Simulation summary

compound  symmetry  method  result
YCo2NiB  P4/mmm  r2SCAN  mean Bader charge (Y) 1.63 e; mean Bader charge (Co) -0.27 e; mean Bader charge (Ni) -0.41 e; mean Bader charge (B) -0.68 e
Ag1 As2 Zr6  P-62m, No. 189  r2SCAN  mean Bader charge (Zr) 0.96 e; mean Bader charge (Ag) -2.00 e; mean Bader charge (As) -1.88 e
Ni2RhZn3  Cmmm  r2SCAN  mean Bader charge (Ni) -0.19 e; mean Bader charge (Rh) -0.58 e; mean Bader charge (Zn) 0.32 e
Ba2MgReO6  Fm-3m  r2SCAN  mean Bader charge (Ba) 1.59 e; mean Bader charge (Mg) 1.77 e; mean Bader charge (Re) 2.79 e; mean Bader charge (O) -1.29 e
Zr3Ru  P4/mmm  r2SCAN  mean Bader charge (Zr) 0.58 e; mean Bader charge (Ru) -1.75 e
kilchoanite (Ca3Si2O7)  -  r2SCAN  mean Bader charge (Ca) 1.63 e; mean Bader charge (Si) 3.30 e; mean Bader charge (O) -1.64 e
Ga1 Sn3  Cmcm, No. 63  r2SCAN  mean Bader charge (Ga) -0.08 e; mean Bader charge (Sn) 0.03 e
Cu1 Sr1 Zn6  P4/mmm, No. 123  r2SCAN  mean Bader charge (Sr) 1.35 e; mean Bader charge (Cu) -0.39 e; mean Bader charge (Zn) -0.16 e
Cu3 Zn1  Imm2, No. 44  r2SCAN  mean Bader charge (Cu) -0.06 e; mean Bader charge (Zn) 0.19 e
Ga1 Sr2 Zn4  P2_1/m, No. 11  r2SCAN  mean Bader charge (Sr) 1.32 e; mean Bader charge (Zn) -0.48 e; mean Bader charge (Ga) -0.73 e
Pd2V2O7  C2/c  r2SCAN  mean Bader charge (Pd) 1.08 e; mean Bader charge (V) 2.26 e; mean Bader charge (O) -0.95 e
Rh5 Ta1 Ti4  P4/mmm, No. 123  r2SCAN  mean Bader charge (Ti) 1.43 e; mean Bader charge (Ta) 1.05 e; mean Bader charge (Rh) -1.36 e